Computed values

adsorbate-free Ru (0001) facet, surface Ru atom (bonded to 9 Ru, and to 2 C of the adsorbate; 0.2 Å above the adsorbate-free surface's top heavy atom) beside the adsorbed product of the step Ru(dmbd)(CO)3 → Ru(dmbd)(CO)2* + CO* (dmbd = 2,3-dimethylbutadiene), areal coverage of 0.99 per square nanometer by r2SCAN+rVV10 (remark: the product may have lower forms) → shortest bond length Ru-Ru 2.68 Å, longest bond length Ru-Ru 2.82 Å, shortest bond length Ru-C (to the adsorbate) 2.04 Å, longest bond length Ru-C (to the adsorbate) 2.14 Å